[HSE06] TiS2 (space group P-3m1), on the lattice of SnS2: calculated smallest direct gap = 1.038 eV
[GW (G₀W₀@PBE)] CsO3Cl (space group #160), +1.5% biaxial strain in the (11-20) plane, other dimensions held: calculated smallest direct gap = 8.794 eV
[PBEsol] lanthanum lutetium aluminum oxide (LaLuAl2O6) (space group #155): calculated smallest direct gap = 4.966 eV
[HSE06@PBE] PbGePAs (space group #160), on the lattice of PbSnPAs (remark: doubtful: the gap is so narrow that the bands may be crossed or inverted): calculated smallest direct gap = 0.178 eV
[GW (G₀W₀@PBE)] InAl3PAs3 (space group #6), -2.4% uniaxial strain along [001]: calculated smallest direct gap = 1.858 eV
[GW (G₀W₀@PBE)] PbGeSSe (space group #26), -0.5% biaxial strain in the (010) plane: calculated smallest direct gap = 1.114 eV
[HSE06] Li2TaPO6 (space group #83): calculated smallest direct gap = 4.302 eV
[HSEsol] scandium gallium aluminum oxide (Sc2GaAlO6) (space group #146), -3% biaxial strain in the (0001) plane: calculated smallest direct gap = 6.437 eV
[HSE06@PBE] HP3-silicon disulfide, +1.6% biaxial strain in the (001) plane, other dimensions held: calculated smallest direct gap = 4.454 eV
[PBE] ordered Hf0.5Zr0.5S2, two-dimensional crystal: calculated smallest direct gap = 0.991 eV
[HSE06] HgZnSeTe (space group #160): calculated smallest direct gap = 0.596 eV
[GW (G₀W₀@PBE)] hafnium tin oxide (HfSnO4) (space group #65): calculated smallest direct gap = 4.179 eV
[HSE06@PBE] glaserite-type K3NaSe2O8 (space group P-3m1), -1.5% uniaxial strain along [1-100]: calculated smallest direct gap = 5.990 eV
[r2SCAN] indium scandium aluminum nitride (In2ScAl2N5) (space group #160), on the lattice of In2GaAl2N5: calculated smallest direct gap = 1.543 eV
[HSE06@PBE] Al2BN3 (space group P3m1), at 2 GPa: calculated smallest direct gap = 6.011 eV
[PBE] cubic tin dioxide (space group #205), at 8 GPa (remark: doubtful): calculated smallest direct gap = 1.146 eV; vs experiment: SnO2 (tetragonal, P42/mnm) at ambient pressure: band gap = 3.6 eV